Calculated properties

rev-vdW-DF2 run on saddle-point configuration for an inward C hop at the Pd(100) surface, 1.6 C atoms/nm², between its most stable site on the surface and that up to 2.15 Å deep finished: lower of the two C vibrational frequencies perpendicular to the path (host atoms fixed) = 494 cm⁻¹, higher frequency of the two C modes orthogonal to the reaction coordinate in a rigid host = 747 cm⁻¹